Ca3NiSn3 (C2/m) was studied in r2SCAN+rVV10, where its width of the hyperbolic range of photon energy equals 0.00 eV, its chroma C* equals 2, its lightness L* equals 73, its redness a* equals 1, its yellowness b* equals -1 and its least plasma energy over polarisations equals 1.99 eV.
Within r2SCAN, Sr3PtZn3 (Imm2) is found to have a width of the hyperbolic range of photon energy of 0.00 eV, a chroma C* of 8, a lightness L* of 82.8, a redness a* of -4, a yellowness b* of 7 and a least plasma energy over polarisations of 3.52 eV.
Within r2SCAN, LiMg3Hg (Cmcm) is found to have a width of the hyperbolic range of photon energy of 0.00 eV, a chroma C* of 2, a lightness L* of 88.4, a redness a* of -1, a yellowness b* of -2 and a least plasma energy over polarisations of 5.38 eV.
Within r2SCAN+rVV10, Ba2InPb (Amm2) is found to have a width of the hyperbolic range of photon energy of 0.13 eV, a chroma C* of 1, a lightness L* of 74.1, a redness a* of -1, a yellowness b* of -1 and a least plasma energy over polarisations of 0.67 eV.